Relaxed structures from a DFT study of an ordered alloy with Cr on 1 of 16 Mo sites in Mo (Im-3m); neutral Mo15Cr cell of symmetry Pm-3m, in tension along [100]

They can include metastable forms, forms that only their symmetry keeps from distorting, and reference structures, such as a clean host or a free molecule. Many lattices were held, and may come from another functional.

The crystal with its guest (Mo15Cr), relaxed in r2SCAN with the lattice free:
{"group": "Pm-3m", "cell": {"a": 6.271}, "sites": [["Cr", "1a", 0, 0, 0], ["Mo", "1b", 0.5, 0.5, 0.5], ["Mo", "3c", 0, 0.5, 0.5], ["Mo", "3d", 0, 0, 0.5], ["Mo", "8g", 0.248, 0.248, 0.248]]}

The crystal with its guest (Mo15Cr), relaxed in r2SCAN with its tensile strain held at 1% and its other strains free:
{"group": "P4/mmm", "cell": {"a": 6.255, "c": 6.333}, "sites": [["Cr", "1a", 0, 0, 0], ["Mo", "1b", 0, 0, 0.5], ["Mo", "1c", 0.5, 0.5, 0], ["Mo", "1d", 0.5, 0.5, 0.5], ["Mo", "2e", 0, 0.5, 0.5], ["Mo", "2f", 0, 0.5, 0], ["Mo", "8r", 0.2481, 0.2481, 0.2479]]}

The crystal with its guest (Mo15Cr), relaxed in r2SCAN with its tensile strain held at 2.5% and its other strains free:
{"group": "P4/mmm", "cell": {"a": 6.233, "c": 6.427}, "sites": [["Cr", "1a", 0, 0, 0], ["Mo", "1b", 0, 0, 0.5], ["Mo", "1c", 0.5, 0.5, 0], ["Mo", "1d", 0.5, 0.5, 0.5], ["Mo", "2e", 0, 0.5, 0.5], ["Mo", "2f", 0, 0.5, 0], ["Mo", "8r", 0.2482, 0.2482, 0.2478]]}

The crystal with its guest (Mo15Cr), relaxed in r2SCAN with its tensile strain held at 5% and its other strains free:
{"group": "P4/mmm", "cell": {"a": 6.198, "c": 6.584}, "sites": [["Cr", "1a", 0, 0, 0], ["Mo", "1b", 0, 0, 0.5], ["Mo", "1c", 0.5, 0.5, 0], ["Mo", "1d", 0.5, 0.5, 0.5], ["Mo", "2e", 0, 0.5, 0.5], ["Mo", "2f", 0, 0.5, 0], ["Mo", "8r", 0.2482, 0.2482, 0.2475]]}

The crystal with its guest (Mo15Cr), relaxed in r2SCAN with its tensile strain held at 7.5% and its other strains free:
{"group": "P4/mmm", "cell": {"a": 6.158, "c": 6.741}, "sites": [["Cr", "1a", 0, 0, 0], ["Mo", "1b", 0, 0, 0.5], ["Mo", "1c", 0.5, 0.5, 0], ["Mo", "1d", 0.5, 0.5, 0.5], ["Mo", "2e", 0, 0.5, 0.5], ["Mo", "2f", 0, 0.5, 0], ["Mo", "8r", 0.2483, 0.2483, 0.247]]}

The crystal with its guest (Mo15Cr), relaxed in r2SCAN with its tensile strain held at 10% and its other strains free:
{"group": "P4/mmm", "cell": {"a": 6.117, "c": 6.898}, "sites": [["Cr", "1a", 0, 0, 0], ["Mo", "1b", 0, 0, 0.5], ["Mo", "1c", 0.5, 0.5, 0], ["Mo", "1d", 0.5, 0.5, 0.5], ["Mo", "2e", 0, 0.5, 0.5], ["Mo", "2f", 0, 0.5, 0], ["Mo", "8r", 0.2482, 0.2482, 0.2461]]}

The crystal with its guest (Mo15Cr), relaxed in r2SCAN with its tensile strain held at 15% and its other strains free:
{"group": "P4/mmm", "cell": {"a": 6.0, "c": 7.211}, "sites": [["Cr", "1a", 0, 0, 0], ["Mo", "1b", 0, 0, 0.5], ["Mo", "1c", 0.5, 0.5, 0], ["Mo", "1d", 0.5, 0.5, 0.5], ["Mo", "2e", 0, 0.5, 0.5], ["Mo", "2f", 0, 0.5, 0], ["Mo", "8r", 0.2479, 0.2479, 0.2392]]}

The crystal with its guest (Mo15Cr), relaxed in r2SCAN with its tensile strain held at 13.75% and its other strains free:
{"group": "P4/mmm", "cell": {"a": 6.033, "c": 7.133}, "sites": [["Cr", "1a", 0, 0, 0], ["Mo", "1b", 0, 0, 0.5], ["Mo", "1c", 0.5, 0.5, 0], ["Mo", "1d", 0.5, 0.5, 0.5], ["Mo", "2e", 0, 0.5, 0.5], ["Mo", "2f", 0, 0.5, 0], ["Mo", "8r", 0.248, 0.248, 0.2415]]}

The crystal with its guest (Mo15Cr), relaxed in r2SCAN with its tensile strain held at 12.5% and its other strains free:
{"group": "P4/mmm", "cell": {"a": 6.065, "c": 7.054}, "sites": [["Cr", "1a", 0, 0, 0], ["Mo", "1b", 0, 0, 0.5], ["Mo", "1c", 0.5, 0.5, 0], ["Mo", "1d", 0.5, 0.5, 0.5], ["Mo", "2e", 0, 0.5, 0.5], ["Mo", "2f", 0, 0.5, 0], ["Mo", "8r", 0.248, 0.248, 0.243]]}

The crystal with its guest (Mo15Cr), relaxed in r2SCAN with its tensile strain held at 11.25% and its other strains free:
{"group": "P4/mmm", "cell": {"a": 6.092, "c": 6.976}, "sites": [["Cr", "1a", 0, 0, 0], ["Mo", "1b", 0, 0, 0.5], ["Mo", "1c", 0.5, 0.5, 0], ["Mo", "1d", 0.5, 0.5, 0.5], ["Mo", "2e", 0, 0.5, 0.5], ["Mo", "2f", 0, 0.5, 0], ["Mo", "8r", 0.2481, 0.2481, 0.2447]]}

The crystal with its guest (Mo15Cr), relaxed in PBEsol with the lattice free:
{"group": "Pm-3m", "cell": {"a": 6.23}, "sites": [["Cr", "1a", 0, 0, 0], ["Mo", "1b", 0.5, 0.5, 0.5], ["Mo", "3c", 0, 0.5, 0.5], ["Mo", "3d", 0, 0, 0.5], ["Mo", "8g", 0.248, 0.248, 0.248]]}

The crystal with its guest (Mo15Cr), relaxed in PBEsol with its tensile strain held at 1% and its other strains free:
{"group": "P4/mmm", "cell": {"a": 6.214, "c": 6.292}, "sites": [["Cr", "1a", 0, 0, 0], ["Mo", "1b", 0, 0, 0.5], ["Mo", "1c", 0.5, 0.5, 0], ["Mo", "1d", 0.5, 0.5, 0.5], ["Mo", "2e", 0, 0.5, 0.5], ["Mo", "2f", 0, 0.5, 0], ["Mo", "8r", 0.2481, 0.2481, 0.2479]]}

The crystal with its guest (Mo15Cr), relaxed in PBEsol with its tensile strain held at 2.5% and its other strains free:
{"group": "P4/mmm", "cell": {"a": 6.191, "c": 6.386}, "sites": [["Cr", "1a", 0, 0, 0], ["Mo", "1b", 0, 0, 0.5], ["Mo", "1c", 0.5, 0.5, 0], ["Mo", "1d", 0.5, 0.5, 0.5], ["Mo", "2e", 0, 0.5, 0.5], ["Mo", "2f", 0, 0.5, 0], ["Mo", "8r", 0.2482, 0.2482, 0.2478]]}

The crystal with its guest (Mo15Cr), relaxed in PBEsol with its tensile strain held at 5% and its other strains free:
{"group": "P4/mmm", "cell": {"a": 6.151, "c": 6.541}, "sites": [["Cr", "1a", 0, 0, 0], ["Mo", "1b", 0, 0, 0.5], ["Mo", "1c", 0.5, 0.5, 0], ["Mo", "1d", 0.5, 0.5, 0.5], ["Mo", "2e", 0, 0.5, 0.5], ["Mo", "2f", 0, 0.5, 0], ["Mo", "8r", 0.2483, 0.2483, 0.2474]]}

The crystal with its guest (Mo15Cr), relaxed in PBEsol with its tensile strain held at 7.5% and its other strains free:
{"group": "P4/mmm", "cell": {"a": 6.111, "c": 6.697}, "sites": [["Cr", "1a", 0, 0, 0], ["Mo", "1b", 0, 0, 0.5], ["Mo", "1c", 0.5, 0.5, 0], ["Mo", "1d", 0.5, 0.5, 0.5], ["Mo", "2e", 0, 0.5, 0.5], ["Mo", "2f", 0, 0.5, 0], ["Mo", "8r", 0.2483, 0.2483, 0.2467]]}

The crystal with its guest (Mo15Cr), relaxed in PBEsol with its tensile strain held at 10% and its other strains free:
{"group": "P4/mmm", "cell": {"a": 6.068, "c": 6.853}, "sites": [["Cr", "1a", 0, 0, 0], ["Mo", "1b", 0, 0, 0.5], ["Mo", "1c", 0.5, 0.5, 0], ["Mo", "1d", 0.5, 0.5, 0.5], ["Mo", "2e", 0, 0.5, 0.5], ["Mo", "2f", 0, 0.5, 0], ["Mo", "8r", 0.2482, 0.2482, 0.2456]]}

The crystal with its guest (Mo15Cr), relaxed in PBEsol with its tensile strain held at 12.5% and its other strains free:
{"group": "P4/mmm", "cell": {"a": 6.011, "c": 7.009}, "sites": [["Cr", "1a", 0, 0, 0], ["Mo", "1b", 0, 0, 0.5], ["Mo", "1c", 0.5, 0.5, 0], ["Mo", "1d", 0.5, 0.5, 0.5], ["Mo", "2e", 0, 0.5, 0.5], ["Mo", "2f", 0, 0.5, 0], ["Mo", "8r", 0.248, 0.248, 0.2422]]}

The crystal with its guest (Mo15Cr), relaxed in PBEsol with its tensile strain held at 15% and its other strains free:
{"group": "P4/mmm", "cell": {"a": 5.949, "c": 7.164}, "sites": [["Cr", "1a", 0, 0, 0], ["Mo", "1b", 0, 0, 0.5], ["Mo", "1c", 0.5, 0.5, 0], ["Mo", "1d", 0.5, 0.5, 0.5], ["Mo", "2e", 0, 0.5, 0.5], ["Mo", "2f", 0, 0.5, 0], ["Mo", "8r", 0.2478, 0.2478, 0.238]]}

The crystal with its guest (Mo15Cr), relaxed in PBEsol with its tensile strain held at 13.75% and its other strains free:
{"group": "P4/mmm", "cell": {"a": 5.981, "c": 7.087}, "sites": [["Cr", "1a", 0, 0, 0], ["Mo", "1b", 0, 0, 0.5], ["Mo", "1c", 0.5, 0.5, 0], ["Mo", "1d", 0.5, 0.5, 0.5], ["Mo", "2e", 0, 0.5, 0.5], ["Mo", "2f", 0, 0.5, 0], ["Mo", "8r", 0.2479, 0.2479, 0.2401]]}

The crystal with its guest (Mo15Cr), relaxed in PBEsol with its tensile strain held at 11.76% and its other strains free:
{"group": "P4/mmm", "cell": {"a": 6.03, "c": 6.963}, "sites": [["Cr", "1a", 0, 0, 0], ["Mo", "1b", 0, 0, 0.5], ["Mo", "1c", 0.5, 0.5, 0], ["Mo", "1d", 0.5, 0.5, 0.5], ["Mo", "2e", 0, 0.5, 0.5], ["Mo", "2f", 0, 0.5, 0], ["Mo", "8r", 0.2481, 0.2481, 0.2429]]}

The crystal with its guest (Mo15Cr), relaxed in RPBE with the lattice free:
{"group": "Pm-3m", "cell": {"a": 6.321}, "sites": [["Cr", "1a", 0, 0, 0], ["Mo", "1b", 0.5, 0.5, 0.5], ["Mo", "3c", 0, 0.5, 0.5], ["Mo", "3d", 0, 0, 0.5], ["Mo", "8g", 0.2482, 0.2482, 0.2482]]}

The crystal with its guest (Mo15Cr), relaxed in RPBE with its tensile strain held at 1% and its other strains free:
{"group": "P4/mmm", "cell": {"a": 6.305, "c": 6.384}, "sites": [["Cr", "1a", 0, 0, 0], ["Mo", "1b", 0, 0, 0.5], ["Mo", "1c", 0.5, 0.5, 0], ["Mo", "1d", 0.5, 0.5, 0.5], ["Mo", "2e", 0, 0.5, 0.5], ["Mo", "2f", 0, 0.5, 0], ["Mo", "8r", 0.2483, 0.2483, 0.2482]]}

The crystal with its guest (Mo15Cr), relaxed in RPBE with its tensile strain held at 2.5% and its other strains free:
{"group": "P4/mmm", "cell": {"a": 6.282, "c": 6.479}, "sites": [["Cr", "1a", 0, 0, 0], ["Mo", "1b", 0, 0, 0.5], ["Mo", "1c", 0.5, 0.5, 0], ["Mo", "1d", 0.5, 0.5, 0.5], ["Mo", "2e", 0, 0.5, 0.5], ["Mo", "2f", 0, 0.5, 0], ["Mo", "8r", 0.2483, 0.2483, 0.2481]]}

The crystal with its guest (Mo15Cr), relaxed in RPBE with its tensile strain held at 5% and its other strains free:
{"group": "P4/mmm", "cell": {"a": 6.245, "c": 6.637}, "sites": [["Cr", "1a", 0, 0, 0], ["Mo", "1b", 0, 0, 0.5], ["Mo", "1c", 0.5, 0.5, 0], ["Mo", "1d", 0.5, 0.5, 0.5], ["Mo", "2e", 0, 0.5, 0.5], ["Mo", "2f", 0, 0.5, 0], ["Mo", "8r", 0.2484, 0.2484, 0.2477]]}

The crystal with its guest (Mo15Cr), relaxed in RPBE with its tensile strain held at 7.5% and its other strains free:
{"group": "P4/mmm", "cell": {"a": 6.205, "c": 6.795}, "sites": [["Cr", "1a", 0, 0, 0], ["Mo", "1b", 0, 0, 0.5], ["Mo", "1c", 0.5, 0.5, 0], ["Mo", "1d", 0.5, 0.5, 0.5], ["Mo", "2e", 0, 0.5, 0.5], ["Mo", "2f", 0, 0.5, 0], ["Mo", "8r", 0.2484, 0.2484, 0.2471]]}

The crystal with its guest (Mo15Cr), relaxed in RPBE with its tensile strain held at 10% and its other strains free:
{"group": "P4/mmm", "cell": {"a": 6.162, "c": 6.953}, "sites": [["Cr", "1a", 0, 0, 0], ["Mo", "1b", 0, 0, 0.5], ["Mo", "1c", 0.5, 0.5, 0], ["Mo", "1d", 0.5, 0.5, 0.5], ["Mo", "2e", 0, 0.5, 0.5], ["Mo", "2f", 0, 0.5, 0], ["Mo", "8r", 0.2484, 0.2484, 0.2462]]}

The crystal with its guest (Mo15Cr), relaxed in RPBE with its tensile strain held at 15% and its other strains free:
{"group": "P4/mmm", "cell": {"a": 6.043, "c": 7.269}, "sites": [["Cr", "1a", 0, 0, 0], ["Mo", "1b", 0, 0, 0.5], ["Mo", "1c", 0.5, 0.5, 0], ["Mo", "1d", 0.5, 0.5, 0.5], ["Mo", "2e", 0, 0.5, 0.5], ["Mo", "2f", 0, 0.5, 0], ["Mo", "8r", 0.2479, 0.2479, 0.2383]]}

The crystal with its guest (Mo15Cr), relaxed in RPBE with its tensile strain held at 13.75% and its other strains free:
{"group": "P4/mmm", "cell": {"a": 6.075, "c": 7.19}, "sites": [["Cr", "1a", 0, 0, 0], ["Mo", "1b", 0, 0, 0.5], ["Mo", "1c", 0.5, 0.5, 0], ["Mo", "1d", 0.5, 0.5, 0.5], ["Mo", "2e", 0, 0.5, 0.5], ["Mo", "2f", 0, 0.5, 0], ["Mo", "8r", 0.2481, 0.2481, 0.2406]]}

The crystal with its guest (Mo15Cr), relaxed in RPBE with its tensile strain held at 12.5% and its other strains free:
{"group": "P4/mmm", "cell": {"a": 6.107, "c": 7.111}, "sites": [["Cr", "1a", 0, 0, 0], ["Mo", "1b", 0, 0, 0.5], ["Mo", "1c", 0.5, 0.5, 0], ["Mo", "1d", 0.5, 0.5, 0.5], ["Mo", "2e", 0, 0.5, 0.5], ["Mo", "2f", 0, 0.5, 0], ["Mo", "8r", 0.2482, 0.2482, 0.2426]]}

The crystal with its guest (Mo15Cr), relaxed in RPBE with its tensile strain held at 11.25% and its other strains free:
{"group": "P4/mmm", "cell": {"a": 6.135, "c": 7.032}, "sites": [["Cr", "1a", 0, 0, 0], ["Mo", "1b", 0, 0, 0.5], ["Mo", "1c", 0.5, 0.5, 0], ["Mo", "1d", 0.5, 0.5, 0.5], ["Mo", "2e", 0, 0.5, 0.5], ["Mo", "2f", 0, 0.5, 0], ["Mo", "8r", 0.2483, 0.2483, 0.2445]]}
